Calculated properties

r2SCAN+SOC run on In2GaAlAs3P (No. 8), biaxial ε_∥ = -2%, (001) plane finished: V/N = 24.2 Å3/atom
r2SCAN+D3(BJ) run on Nb2Te (P4/nmm) finished: E_form = -0.34 eV atom⁻¹
DFT (r2SCAN) run on AlB2N2P (No. 119) finished: electron effective mass m* = 0.35 m0
hybrid DFT (HSE06) run on hcp Hf (P63/mmc), -0.5% biaxial strain in the (10-10) plane (remark: without LO-TO splitting) finished: maximum zone-center phonon frequency (no LO-TO splitting) = 97 cm-1
DFT (r2SCAN) run on CaMn2P2 (calcium manganese phosphide) (No. 164), uniaxially strained by +1.5% along [0001], zero transverse strain finished: magnetization M = 1.25 μ_B/atom
rev-vdW-DF2 run on SnHg2ZnTe4 (tin mercury zinc telluride) (No. 160) (remark: doubtful: it includes the strain energy of another functional's geometry) finished: E_form = -0.11 eV atom⁻¹
DFT (PBEsol) run on Ti3ZrC4 (P-6m2), on the lattice of Hf3ZrC4 finished: electronic density of states near the Fermi level (within about 0.2 eV) = 0.199 states/eV per atom
hybrid DFT (HSE06) run on SrAg2O2 (strontium silver oxide) (No. 141) (remark: without LO-TO splitting) finished: maximum zone-center phonon frequency (no LO-TO splitting) = 540 cm-1